First-principles data

When rhombohedral C₆CaK₇N₁₂Sc (R3m, rhombohedral) (temperature: 300) is calculated with Boltzmann equation in the hybrid HSE06, the mean width of the phonons, as a share of their frequency, at 300 K by the Boltzmann equation in HSE06 is 8.75 %.